Calculated properties

At the PET-MAD-S 1.6 (machine-learned potential) level, the (100) surface of B2 Nb1 Ti1 in Pmn2₁ (4.6 Å thick layer) shows a surface energy σ of 3.43 J m-2.
At the DFT (r2SCAN) level, the (010) surface of C3 Nb1 Ta2 in Immm (9.0 Å thick layer) (remark: doubtful: it includes the strain energy of another functional's geometry) shows a surface energy σ of 1.60 J m-2.